r²SCAN gives Sr3Pt4Ga4 (space group I-43m) a plasma frequency of 2.37 eV, a rms Fermi velocity of 3.72 ×10⁵ m/s and a resistivity times mean free path of 36.9 ×10⁻¹⁶ Ω m².